With r2SCAN, we obtain for ScAl3 (space group I4/mmm) a CIE L* of 82, a CIELAB a* (+ red, − green) of -2, a colour coordinate b* of 4 and a chroma in the CIE L*a*b* colour space of 5.
Calculations on C8H8N6NiS2 (space group P21/c) with r2SCAN+rVV10 yield an occupation n_3d per Ni atom of 8.3, an occupied Ni 3d band centre relative to the VBM of -1.77 eV, an occupation n_2p per C atom of 2.6, an occupied C 2p band centre relative to the VBM of -5.13 eV, an occupation n_2p per N atom of 3.7 and an occupied N 2p band centre relative to the VBM of -5.09 eV.